Simulation summary

Q: What does hybrid DFT (HSE06) give for a Si dangling bond (backed by two O and one Si) near the interface of SiO2 on Si(110) (1.4 Å into the amorphous SiO2 from interface 1, total charge 0, reaction: Si-H + NH3 → Si-NH2 + H2) (remark: one path at one site in one model; an end point may not be fully relaxed; not checked against measurements)?
A: The energy of the final state relative to the neutral passivated site alone and NH3 in the gas is -0.11 eV.